## Pt2Si (space group I4/mmm), 0.2 at% Pt above stoichiometry
PBEsol + transition-state theory with r²SCAN vibrations results
remark: the same calculation in r2SCAN missed its lab check on diffusion in compounds; a lower path may exist
Ea(Df.u., ⊥ c, 300 °C) for net transport of whole formula units, non-tracer: 2.88 eV
lg(D⊥c/(cm²/s)) for net, non-tracer transport of complete formula units, T = 100 °C: -41.3
lg(D⊥c/(cm²/s)) for net, non-tracer transport of complete formula units, T = 300 °C: -27.8
lg(D⊥c/(cm²/s)) for net, non-tracer transport of complete formula units, T = 400 °C: -24.0

## LuSi (space group Cmcm), stoichiometric composition
RPBE + transition-state theory with r²SCAN vibrations results
remark: the same calculation in r2SCAN missed its lab check on diffusion in compounds; a lower path may exist
Arrhenius activation energy of the a-axis mass-transport diffusion coefficient of complete formula units (not a tracer coefficient) at 300 °C: 4.47 eV
common logarithm of the a-axis net-transport diffusivity (not the tracer value) of whole formula units in cm²/s at 100 °C: -59.8
common logarithm of the a-axis net-transport diffusivity (not the tracer value) of whole formula units in cm²/s at 300 °C: -38.7
common logarithm of the a-axis net-transport diffusivity (not the tracer value) of whole formula units in cm²/s at 400 °C: -32.8

## TiSi2 (space group Fddd), Si-rich by 0.2 at.%, a < b < c
PBEsol + transition-state theory with r²SCAN vibrations results
remark: the same calculation in r2SCAN missed its lab check on diffusion in compounds; leaves out a mechanism that could be faster; a lower path may exist
Arrhenius activation energy of the a-axis mass-transport diffusion coefficient of complete formula units (not a tracer coefficient) at 300 °C: 4.48 eV
common logarithm of the a-axis net-transport diffusivity (not the tracer value) of whole formula units in cm²/s at 100 °C: -62.5
common logarithm of the a-axis net-transport diffusivity (not the tracer value) of whole formula units in cm²/s at 300 °C: -41.4
common logarithm of the a-axis net-transport diffusivity (not the tracer value) of whole formula units in cm²/s at 400 °C: -35.6

## Rh2Si (space group Pnma), stoichiometric composition
PBEsol + transition-state theory with r²SCAN vibrations results
remark: the same calculation in r2SCAN missed its lab check on diffusion in compounds; a lower path may exist
Arrhenius activation energy of the a-axis mass-transport diffusion coefficient of complete formula units (not a tracer coefficient) at 300 °C: 4.48 eV
common logarithm of the a-axis net-transport diffusivity (not the tracer value) of whole formula units in cm²/s at 100 °C: -59.5
common logarithm of the a-axis net-transport diffusivity (not the tracer value) of whole formula units in cm²/s at 300 °C: -38.5
common logarithm of the a-axis net-transport diffusivity (not the tracer value) of whole formula units in cm²/s at 400 °C: -32.7

## LaSi2 (space group I41/amd), 0.2 at% La above stoichiometry
RPBE + transition-state theory with r²SCAN vibrations results
remark: the same calculation in r2SCAN missed its lab check on diffusion in compounds; leaves out a mechanism that could be faster; a lower path may exist
Ea(Df.u., ⊥ c, 300 °C) for net transport of whole formula units, non-tracer: 3.88 eV
lg(D⊥c/(cm²/s)) for net, non-tracer transport of complete formula units, T = 100 °C: -51.0
lg(D⊥c/(cm²/s)) for net, non-tracer transport of complete formula units, T = 300 °C: -32.7
lg(D⊥c/(cm²/s)) for net, non-tracer transport of complete formula units, T = 400 °C: -27.7

## AlAu (space group P21/m), stoichiometric compound, cell setting with β = 92°
RPBE + transition-state theory with r²SCAN vibrations results
remark: the same calculation in r2SCAN missed its lab check on diffusion in compounds; a lower path may exist
Ea of the formula-unit net-transport diffusivity (not tracer) at 300 °C, ∥ b: 1.40 eV
log10 of the mass-transport (not tracer) diffusion coefficient of whole formula units in cm²/s at 100 °C along the b axis: -20.3
log10 of the mass-transport (not tracer) diffusion coefficient of whole formula units in cm²/s at 300 °C along the b axis: -13.8
log10 of the mass-transport (not tracer) diffusion coefficient of whole formula units in cm²/s at 400 °C along the b axis: -11.9

## AlHf (space group Cmcm), stoichiometric composition
RPBE + transition-state theory with r²SCAN vibrations results
remark: the same calculation in r2SCAN missed its lab check on diffusion in compounds; a lower path may exist
Arrhenius activation energy of the a-axis mass-transport diffusion coefficient of complete formula units (not a tracer coefficient) at 300 °C: 4.24 eV
common logarithm of the a-axis net-transport diffusivity (not the tracer value) of whole formula units in cm²/s at 100 °C: -56.9
common logarithm of the a-axis net-transport diffusivity (not the tracer value) of whole formula units in cm²/s at 300 °C: -36.9
common logarithm of the a-axis net-transport diffusivity (not the tracer value) of whole formula units in cm²/s at 400 °C: -31.3

## CaSi (space group Cmcm), 0.2 at% Si above stoichiometry
RPBE + transition-state theory with r²SCAN vibrations results
remark: the same calculation in r2SCAN missed its lab check on diffusion in compounds; a lower path may exist
Arrhenius activation energy of the a-axis mass-transport diffusion coefficient of complete formula units (not a tracer coefficient) at 300 °C: 1.40 eV
common logarithm of the a-axis net-transport diffusivity (not the tracer value) of whole formula units in cm²/s at 100 °C: -22.7
common logarithm of the a-axis net-transport diffusivity (not the tracer value) of whole formula units in cm²/s at 300 °C: -16.0
common logarithm of the a-axis net-transport diffusivity (not the tracer value) of whole formula units in cm²/s at 400 °C: -14.2

## TiAl3 (space group I4/mmm), stoichiometric, D0_22 structure
PBEsol + transition-state theory with r²SCAN vibrations results
remark: the same calculation in r2SCAN missed its lab check on diffusion in compounds; a lower path may exist
Arrhenius activation energy of the c-axis mass-transport diffusion coefficient of complete formula units (not a tracer coefficient) at 300 °C: 5.11 eV
log10[Df.u. (cm² s⁻¹)] for net mass transport, not tracer diffusion, at 100 °C, ∥ c: -66.9
log10[Df.u. (cm² s⁻¹)] for net mass transport, not tracer diffusion, at 300 °C, ∥ c: -42.9
log10[Df.u. (cm² s⁻¹)] for net mass transport, not tracer diffusion, at 400 °C, ∥ c: -36.2

## LuAl3 (space group Pm-3m), stoichiometric composition
RPBE + transition-state theory with r²SCAN vibrations results
remark: the same calculation in r2SCAN missed its lab check on diffusion in compounds; a lower path may exist
local Arrhenius slope −kB ∂ln D/∂(1/T) at 300 °C for net-transport, non-tracer D of whole formula units: 3.71 eV
log10[Df.u. (cm² s⁻¹)] for net mass transport of complete formula units, not tracer diffusion, at 100 °C: -46.5
log10[Df.u. (cm² s⁻¹)] for net mass transport of complete formula units, not tracer diffusion, at 300 °C: -29.0
log10[Df.u. (cm² s⁻¹)] for net mass transport of complete formula units, not tracer diffusion, at 400 °C: -24.2

## NiSi (space group Pnma), 0.2 at.% excess Si
r²SCAN + transition-state theory with r²SCAN vibrations results
remark: this method missed its lab check on diffusion in compounds; a lower path may exist
Arrhenius activation energy of the a-axis mass-transport diffusion coefficient of complete formula units (not a tracer coefficient) at 300 °C: 2.69 eV
common logarithm of the a-axis net-transport diffusivity (not the tracer value) of whole formula units in cm²/s at 100 °C: -38.6
common logarithm of the a-axis net-transport diffusivity (not the tracer value) of whole formula units in cm²/s at 300 °C: -25.8
common logarithm of the a-axis net-transport diffusivity (not the tracer value) of whole formula units in cm²/s at 400 °C: -22.3
pre-exponential D0 of the net-transport diffusivity of entire formula units in the a direction (not a tracer diffusivity): 0.006 cm²/s
ΔV* for diffusion of whole formula units ∥ a (net transport, not tracer): 0.68 atomic volumes

## ZrSi (space group Cmcm), 0.2 at.% excess Zr
r²SCAN + transition-state theory with r²SCAN vibrations results
remark: this method missed its lab check on diffusion in compounds; a lower path may exist
Arrhenius activation energy of the a-axis mass-transport diffusion coefficient of complete formula units (not a tracer coefficient) at 300 °C: 4.24 eV
common logarithm of the a-axis net-transport diffusivity (not the tracer value) of whole formula units in cm²/s at 100 °C: -59.2
common logarithm of the a-axis net-transport diffusivity (not the tracer value) of whole formula units in cm²/s at 300 °C: -39.2
common logarithm of the a-axis net-transport diffusivity (not the tracer value) of whole formula units in cm²/s at 400 °C: -33.6
pre-exponential D0 of the net-transport diffusivity of entire formula units in the a direction (not a tracer diffusivity): 0.01 cm²/s
ΔV* for diffusion of whole formula units ∥ a (net transport, not tracer): 1.10 atomic volumes

## Pd2Si (space group P-62m), stoichiometric composition
PBEsol + transition-state theory with r²SCAN vibrations results
remark: the same calculation in r2SCAN missed its lab check on diffusion in compounds; a lower path may exist; may depend on the cell's size; the crystal distorts easily, so it may depend on the cell
Ea(Df.u., ⊥ c, 300 °C) for net transport of whole formula units, non-tracer: 3.54 eV

## Ru2Si (space group Pnma), 0.2 at% Ru above stoichiometry
PBEsol + transition-state theory with r²SCAN vibrations results
remark: the same calculation in r2SCAN missed its lab check on diffusion in compounds; a lower path may exist
Arrhenius activation energy of the a-axis mass-transport diffusion coefficient of complete formula units (not a tracer coefficient) at 300 °C: 4.77 eV
common logarithm of the a-axis net-transport diffusivity (not the tracer value) of whole formula units in cm²/s at 100 °C: -61.1
common logarithm of the a-axis net-transport diffusivity (not the tracer value) of whole formula units in cm²/s at 300 °C: -39.0
common logarithm of the a-axis net-transport diffusivity (not the tracer value) of whole formula units in cm²/s at 400 °C: -32.8

## Ru2Al3 (space group I4/mmm), stoichiometric crystal
r²SCAN + transition-state theory with r²SCAN vibrations results
remark: this method missed its lab check on diffusion in compounds; uses lower magnetic states in which it wasn't relaxed; a lower path may exist
Ea(Df.u., ⊥ c, 300 °C) for net transport of whole formula units, non-tracer: 4.72 eV
lg(D⊥c/(cm²/s)) for net, non-tracer transport of complete formula units, T = 100 °C: -64.8
lg(D⊥c/(cm²/s)) for net, non-tracer transport of complete formula units, T = 300 °C: -42.6
lg(D⊥c/(cm²/s)) for net, non-tracer transport of complete formula units, T = 400 °C: -36.4
frequency factor for net diffusion of entire formula units perpendicular to the c axis (not tracer diffusion): 0.08 cm²/s
diffusional activation volume, net transport of stoichiometric formula units rather than tracer, in-plane (basal): 0.91 atomic volumes